Calculated properties

DFT (LDA) gives Ga1 Hf1 Sc1 Zn1 (F-43m, No. 216) an average DOS within approximately ±0.2 eV of the Fermi level of 0.406 states/eV per atom and a Fermi-surface average of v_F of 3.140 10⁵ m/s.
TM gives ScIr2In (Fm-3m) (on the lattice of ScNi2In) an average DOS within approximately ±0.2 eV of the Fermi level of 0.115 states/eV per atom.
r2SCAN+SOC predicts that O1 Ta6 (C2/m, No. 12) (at 20 GPa) has an average DOS within approximately ±0.2 eV of the Fermi level of 0.468 states/eV per atom.
optB86b-vdW predicts that Na5Al2 (R-3m) has an average DOS within approximately ±0.2 eV of the Fermi level of 0.498 states/eV per atom.